First-principles data

crystal & symmetry & expt. & method & remark & formation energy [eV per atom] \\
\hline
SrPd2As2 & P4/nmm & - & SevenNet-l3i5 (machine-learned potential) & - & -0.79 \\
In5AlN6 & P31m & - & LDA & doubtful: it includes the strain energy of another functional's geometry & -0.45 \\
CdSiO3 & R32 & CdSiO3 (monoclinic, P21/c): formation enthalpy = -1189 kJ/mol, or -2.465 eV/atom (298 K) & WC & - & -1.92 \\
CsMnPtF5 & Imma & - & PBE+U & - & -2.42 \\
LiPdIn2 & Fm-3m & - & PBEsol & - & -0.49 \\
LaSbO3 & P2_1/m & - & MACE-MPA-0 (machine-learned potential) & - & -2.55 \\
GeSb2SeTe3 & Cm & - & LDA & - & -0.11 \\
Ti2Fe3Ga & P63/mmc & - & PW91 & doubtful: it includes the strain energy of another functional's geometry & -0.35 \\